First-principles data

* trigonal aluminum tin telluride (AlSnTe3) in #162: rMS-RPBEl computed E_gap 0.70 eV
* tetragonal Cd-Hf-Mo compound CdHf2Mo in #123: LAK computed E_gap 0.00 eV
* triclinic zirconium titanium silicide (ZrTiSi4) in #2, sheared by +3% between the [100] and [010] axes: hybrid DFT (HSE06) computed E_gap 0.00 eV
* monoclinic diindium sulfide in #12: hybrid DFT (HSE06) computed E_gap 0.00 eV